Calculated properties

monoclinic Zr4CS5 (C2/m, #12) was studied in r2SCAN, where its 44 component of the elastic stiffness tensor in Voigt notation equals 59.0 GPa, its 55 component of the elastic stiffness tensor in Voigt notation equals 38.8 GPa, its 66 component of the elastic stiffness tensor in Voigt notation equals 58.8 GPa, its 15 component of the elastic stiffness tensor in Voigt notation equals 1.6 GPa, its 25 component of the elastic stiffness tensor in Voigt notation equals -7.8 GPa and its 35 component of the elastic stiffness tensor in Voigt notation equals -11.5 GPa. Within r2SCAN, thiospinel CoRh2S4 (Fd-3m, #227) is found to have a 11 component of the elastic stiffness tensor in Voigt notation of 173 GPa, a 12 component of the elastic stiffness tensor in Voigt notation of 71.7 GPa and a 44 component of the elastic stiffness tensor in Voigt notation of 52.4 GPa. Within r2SCAN+rVV10, C16H16CaO5S (Cmc21) is found to have a 44 component of the elastic stiffness tensor in Voigt notation of 10.2 GPa, a 55 component of the elastic stiffness tensor in Voigt notation of 4.3 GPa and a 66 component of the elastic stiffness tensor in Voigt notation of 2.1 GPa. monoclinic La(SeO3)F (P21/c, #14) was studied in r2SCAN, where its 46 component of the elastic stiffness tensor in Voigt notation equals -5.1 GPa. monoclinic Sr2CuP2 (C2/m, #12) was studied in r2SCAN, where its 11 component of the elastic stiffness tensor in Voigt notation equals 108 GPa, its 12 component of the elastic stiffness tensor in Voigt notation equals 23.0 GPa, its 13 component of the elastic stiffness tensor in Voigt notation equals 46.0 GPa, its 22 component of the elastic stiffness tensor in Voigt notation equals 142 GPa, its 23 component of the elastic stiffness tensor in Voigt notation equals 28.5 GPa and its 33 component of the elastic stiffness tensor in Voigt notation equals 106 GPa. Within r2SCAN, Ti4Co4Ge7 (I4/mmm) is found to have a 11 component of the elastic stiffness tensor in Voigt notation of 323 GPa, a 12 component of the elastic stiffness tensor in Voigt notation of 113 GPa, a 13 component of the elastic stiffness tensor in Voigt notation of 88.6 GPa, a 33 component of the elastic stiffness tensor in Voigt notation of 327 GPa, a 44 component of the elastic stiffness tensor in Voigt notation of 93.1 GPa and a 66 component of the elastic stiffness tensor in Voigt notation of 106 GPa. Ba2RuF8 (C2/m) was studied in r2SCAN (remark: elastically unstable), where its 44 component of the elastic stiffness tensor in Voigt notation equals 8.6 GPa, its 55 component of the elastic stiffness tensor in Voigt notation equals 30.8 GPa, its 66 component of the elastic stiffness tensor in Voigt notation equals 3.0 GPa, its 15 component of the elastic stiffness tensor in Voigt notation equals -3.9 GPa, its 25 component of the elastic stiffness tensor in Voigt notation equals 13.6 GPa and its 35 component of the elastic stiffness tensor in Voigt notation equals 2.2 GPa. SrRh3Si2 (P6/mmm) was studied in r2SCAN, where its 11 component of the elastic stiffness tensor in Voigt notation equals 258 GPa, its 12 component of the elastic stiffness tensor in Voigt notation equals 70.1 GPa, its 13 component of the elastic stiffness tensor in Voigt notation equals 123 GPa, its 33 component of the elastic stiffness tensor in Voigt notation equals 299 GPa and its 44 component of the elastic stiffness tensor in Voigt notation equals 90.8 GPa. triclinic C6H6CdINO3 (P-1, #2) was studied in r2SCAN+rVV10, where its 24 component of the elastic stiffness tensor in Voigt notation equals -1.9 GPa, its 25 component of the elastic stiffness tensor in Voigt notation equals -2.7 GPa, its 26 component of the elastic stiffness tensor in Voigt notation equals -15.7 GPa, its 34 component of the elastic stiffness tensor in Voigt notation equals -1.8 GPa, its 35 component of the elastic stiffness tensor in Voigt notation equals -4.6 GPa and its 36 component of the elastic stiffness tensor in Voigt notation equals 0.4 GPa. monoclinic InSb2Se (Cm, #8) was studied in r2SCAN+rVV10, where its 46 component of the elastic stiffness tensor in Voigt notation equals -1.2 GPa. monoclinic Sr4CrMoO8 (C2/m, #12) was studied in r2SCAN+U, where its 44 component of the elastic stiffness tensor in Voigt notation equals 69.8 GPa, its 55 component of the elastic stiffness tensor in Voigt notation equals 106 GPa, its 66 component of the elastic stiffness tensor in Voigt notation equals 69.5 GPa, its 15 component of the elastic stiffness tensor in Voigt notation equals 4.2 GPa, its 25 component of the elastic stiffness tensor in Voigt notation equals 0.1 GPa and its 35 component of the elastic stiffness tensor in Voigt notation equals 5.4 GPa. Within r2SCAN, monoclinic Y8MgC4 (C2/m, #12) is found to have a 46 component of the elastic stiffness tensor in Voigt notation of 3.8 GPa. hexagonal VNi6Pt (P-6m2, #187) was studied in r2SCAN, where its 11 component of the elastic stiffness tensor in Voigt notation equals 343 GPa, its 12 component of the elastic stiffness tensor in Voigt notation equals 164 GPa, its 13 component of the elastic stiffness tensor in Voigt notation equals 136 GPa, its 33 component of the elastic stiffness tensor in Voigt notation equals 376 GPa and its 44 component of the elastic stiffness tensor in Voigt notation equals 65.2 GPa. TiSn2O4 (P42/mbc) was studied in r2SCAN, where its 11 component of the elastic stiffness tensor in Voigt notation equals 84.3 GPa, its 12 component of the elastic stiffness tensor in Voigt notation equals 84.0 GPa, its 13 component of the elastic stiffness tensor in Voigt notation equals 37.1 GPa, its 33 component of the elastic stiffness tensor in Voigt notation equals 188 GPa, its 44 component of the elastic stiffness tensor in Voigt notation equals 23.6 GPa and its 66 component of the elastic stiffness tensor in Voigt notation equals 47.8 GPa. orthorhombic LaYGa (Pnma, #62) was studied in r2SCAN, where its 44 component of the elastic stiffness tensor in Voigt notation equals 26.7 GPa, its 55 component of the elastic stiffness tensor in Voigt notation equals 19.7 GPa and its 66 component of the elastic stiffness tensor in Voigt notation equals 32.9 GPa. Within r2SCAN, TiCo2Cu (P4/mmm) is found to have a 11 component of the elastic stiffness tensor in Voigt notation of 300 GPa, a 12 component of the elastic stiffness tensor in Voigt notation of 118 GPa, a 13 component of the elastic stiffness tensor in Voigt notation of 154 GPa, a 33 component of the elastic stiffness tensor in Voigt notation of 240 GPa, a 44 component of the elastic stiffness tensor in Voigt notation of 146 GPa and a 66 component of the elastic stiffness tensor in Voigt notation of 134 GPa. Within r2SCAN, hexagonal Ho3Rh9Sn3Si2 (P-62m, #189) is found to have a 11 component of the elastic stiffness tensor in Voigt notation of 272 GPa, a 12 component of the elastic stiffness tensor in Voigt notation of 104 GPa, a 13 component of the elastic stiffness tensor in Voigt notation of 129 GPa, a 33 component of the elastic stiffness tensor in Voigt notation of 268 GPa and a 44 component of the elastic stiffness tensor in Voigt notation of 82.2 GPa. monoclinic Ba2Ag2Ga3 (C2/m, #12) was studied in r2SCAN, where its 46 component of the elastic stiffness tensor in Voigt notation equals -4.2 GPa. Within r2SCAN, ZnAu2F12 (C2/c) is found to have a 44 component of the elastic stiffness tensor in Voigt notation of 12.6 GPa, a 55 component of the elastic stiffness tensor in Voigt notation of 15.7 GPa, a 66 component of the elastic stiffness tensor in Voigt notation of 22.6 GPa, a 15 component of the elastic stiffness tensor in Voigt notation of 3.7 GPa, a 25 component of the elastic stiffness tensor in Voigt notation of -1.4 GPa and a 35 component of the elastic stiffness tensor in Voigt notation of 1.5 GPa. hexagonal La2NiGe3 (P6/mmm, #191) was studied in r2SCAN, where its 11 component of the elastic stiffness tensor in Voigt notation equals 188 GPa, its 12 component of the elastic stiffness tensor in Voigt notation equals 56.2 GPa, its 13 component of the elastic stiffness tensor in Voigt notation equals 43.1 GPa, its 33 component of the elastic stiffness tensor in Voigt notation equals 136 GPa and its 44 component of the elastic stiffness tensor in Voigt notation equals 56.3 GPa. Within r2SCAN, monoclinic FeTh2Se5 (C2/c, #15) is found to have a 11 component of the elastic stiffness tensor in Voigt notation of 120 GPa, a 12 component of the elastic stiffness tensor in Voigt notation of 53.0 GPa, a 13 component of the elastic stiffness tensor in Voigt notation of 58.6 GPa, a 22 component of the elastic stiffness tensor in Voigt notation of 86.8 GPa, a 23 component of the elastic stiffness tensor in Voigt notation of 69.4 GPa and a 33 component of the elastic stiffness tensor in Voigt notation of 120 GPa. monoclinic FeTa2S6 (Cm, #8) was studied in r2SCAN+rVV10, where its 46 component of the elastic stiffness tensor in Voigt notation equals 2.4 GPa. bcc Zr was studied in r2SCAN (remark: elastically unstable), where its 11 component of the elastic stiffness tensor in Voigt notation equals 78.1 GPa, its 12 component of the elastic stiffness tensor in Voigt notation equals 93.3 GPa and its 44 component of the elastic stiffness tensor in Voigt notation equals 32.7 GPa. Within r2SCAN+rVV10, Ba2Pd2Al (R-3m) (remark: elastically unstable) is found to have a 11 component of the elastic stiffness tensor in Voigt notation of 64.3 GPa, a 12 component of the elastic stiffness tensor in Voigt notation of 22.4 GPa, a 13 component of the elastic stiffness tensor in Voigt notation of 5.7 GPa, a 33 component of the elastic stiffness tensor in Voigt notation of 33.7 GPa, a 44 component of the elastic stiffness tensor in Voigt notation of -2.0 GPa and a 14 component of the elastic stiffness tensor in Voigt notation of 0.5 GPa. Within r2SCAN, Ca2AgTeO6 (P1) is found to have a 24 component of the elastic stiffness tensor in Voigt notation of -26.9 GPa, a 25 component of the elastic stiffness tensor in Voigt notation of 13.4 GPa, a 26 component of the elastic stiffness tensor in Voigt notation of -0.8 GPa, a 34 component of the elastic stiffness tensor in Voigt notation of -16.7 GPa, a 35 component of the elastic stiffness tensor in Voigt notation of -10.6 GPa and a 36 component of the elastic stiffness tensor in Voigt notation of -0.2 GPa. Within r2SCAN+U, CsU(PO4)2 (C2/m) is found to have a 46 component of the elastic stiffness tensor in Voigt notation of -2.8 GPa. monoclinic La3Zn4Al2 (C2/m, #12) was studied in r2SCAN, where its 11 component of the elastic stiffness tensor in Voigt notation equals 102 GPa, its 12 component of the elastic stiffness tensor in Voigt notation equals 45.0 GPa, its 13 component of the elastic stiffness tensor in Voigt notation equals 38.8 GPa, its 22 component of the elastic stiffness tensor in Voigt notation equals 118 GPa, its 23 component of the elastic stiffness tensor in Voigt notation equals 28.7 GPa and its 33 component of the elastic stiffness tensor in Voigt notation equals 94.5 GPa. Ba4Au3In (Pmm2) was studied in r2SCAN, where its 11 component of the elastic stiffness tensor in Voigt notation equals 37.8 GPa, its 12 component of the elastic stiffness tensor in Voigt notation equals 25.8 GPa, its 13 component of the elastic stiffness tensor in Voigt notation equals 22.3 GPa, its 22 component of the elastic stiffness tensor in Voigt notation equals 47.9 GPa, its 23 component of the elastic stiffness tensor in Voigt notation equals 21.8 GPa and its 33 component of the elastic stiffness tensor in Voigt notation equals 40.9 GPa. RbAlAs2O7 (P-1) was studied in r2SCAN, where its 11 component of the elastic stiffness tensor in Voigt notation equals 141 GPa, its 12 component of the elastic stiffness tensor in Voigt notation equals 51.2 GPa, its 13 component of the elastic stiffness tensor in Voigt notation equals 17.9 GPa, its 22 component of the elastic stiffness tensor in Voigt notation equals 146 GPa, its 23 component of the elastic stiffness tensor in Voigt notation equals 32.3 GPa and its 33 component of the elastic stiffness tensor in Voigt notation equals 103 GPa. monoclinic Ag2Cu3F8 (C2/m, #12) was studied in r2SCAN, where its 11 component of the elastic stiffness tensor in Voigt notation equals 48.3 GPa, its 12 component of the elastic stiffness tensor in Voigt notation equals 34.6 GPa, its 13 component of the elastic stiffness tensor in Voigt notation equals 43.0 GPa, its 22 component of the elastic stiffness tensor in Voigt notation equals 119 GPa, its 23 component of the elastic stiffness tensor in Voigt notation equals 42.4 GPa and its 33 component of the elastic stiffness tensor in Voigt notation equals 68.0 GPa. Within r2SCAN, MnRh2Ga4 (P4/mmm) is found to have a 11 component of the elastic stiffness tensor in Voigt notation of 239 GPa, a 12 component of the elastic stiffness tensor in Voigt notation of 53.7 GPa, a 13 component of the elastic stiffness tensor in Voigt notation of 132 GPa, a 33 component of the elastic stiffness tensor in Voigt notation of 187 GPa, a 44 component of the elastic stiffness tensor in Voigt notation of 76.4 GPa and a 66 component of the elastic stiffness tensor in Voigt notation of 10.1 GPa. trigonal Ca3Pd4Sn2P2 (P-3m1, #164) was studied in r2SCAN, where its 11 component of the elastic stiffness tensor in Voigt notation equals 146 GPa, its 12 component of the elastic stiffness tensor in Voigt notation equals 76.8 GPa, its 13 component of the elastic stiffness tensor in Voigt notation equals 47.0 GPa, its 33 component of the elastic stiffness tensor in Voigt notation equals 106 GPa, its 44 component of the elastic stiffness tensor in Voigt notation equals 30.8 GPa and its 14 component of the elastic stiffness tensor in Voigt notation equals -1.1 GPa.